First-principles data

Nb4O5 (P42/nmc), As substituting for O (site 2 of 2), 1 in 20 / DFT (r2SCAN) / lattice constant a 6.702 Å / lattice constant c 4.900 Å / mean distance from the doped site to its 4 nearest neighbours 2.462 Å / change in volume per atom 3.015 %